SrZrPt2Bi2 (#160); PET-MAD-S 1.6 (machine-learned potential); Voigt–Reuss–Hill shear modulus: 31.16 GPa; Hill Young's modulus E_H: 80.52 GPa; c11: 133.3 GPa; c12: 58.82 GPa; c13: 40.63 GPa; c33: 71.49 GPa
Pt2CuAl5 (#6), biaxial ε_∥ = -1.5%, (010) plane; r2SCAN; average volume per atom: 15 Å³ per atom